Simulation summary

Crystal; Space group; Functional; Effective mass of holes in the a–b plane [m0]; Hole effective mass along c [m0]
RaTiF6; R-3m; r²SCAN; 2.7; 10